Simulation summary

## pyrite PtP2
TASK results
calculated smallest vertical gap minus fundamental gap at the TASK level: 0.41 eV

## Ba5Sr2O5(O2)2 (P-1)
TASK results
calculated smallest vertical gap minus fundamental gap at the TASK level: 0.04 eV

## Ba1 K1 O6 Sc1 W1 (P42/mmc)
TASK results
calculated smallest vertical gap minus fundamental gap at the TASK level: 0.00 eV

## Ba1 N1 O5 Sc1 Sr1 W1 (Imm2)
TASK results
calculated smallest vertical gap minus fundamental gap at the TASK level: 0.00 eV

## Mo1 O7 Zr2 (P21/c)
TASK results
calculated smallest vertical gap minus fundamental gap at the TASK level: 0.01 eV

## La4Be2Al2O11 (C2)
TASK results
calculated smallest vertical gap minus fundamental gap at the TASK level: 0.07 eV

## Ba2 N1 O5 Sc1 W1 (I4mm)
TASK results
calculated smallest vertical gap minus fundamental gap at the TASK level: 0.03 eV

## Hf6 La2 N15 Y5 (Cm)
TASK results
calculated smallest vertical gap minus fundamental gap at the TASK level: 0.31 eV

## Cu1 Hf3 In1 Pt3 Sn2 (Imm2)
TASK results
calculated smallest vertical gap minus fundamental gap at the TASK level: 0.37 eV

## Al1 Ba1 K1 Mo1 O6 (F-43m)
TASK results
calculated smallest vertical gap minus fundamental gap at the TASK level: 0.05 eV

## CoAlO3 (Pna21)
TASK results
calculated smallest vertical gap minus fundamental gap at the TASK level: 0.07 eV

## chalcopyrite ZnGeP2 (I-42d)
TASK results
calculated smallest vertical gap minus fundamental gap at the TASK level: 0.34 eV